Calculated properties

a Si dangling bond (backed by two Si and one O) near the interface of HfO2/SiO2 on Si(001) (model 2) (0.5 Å into the Si from interface 1, the upper (001) face of Si against SiO2, total charge -1, reaction: Si-H + H in a bond of the channel → bare Si + H2) was studied in r2SCAN meta-GGA (remark: one path at one site in one model; the bonds that change differ from those named; an end point may not be fully relaxed; the reactants have a lower arrangement; the same calculation in HSE06 missed its lab check), where its energy of the initial state relative to the neutral dangling bond alone, H2 in the gas and an electron at the conduction edge of Si equals -0.05 eV.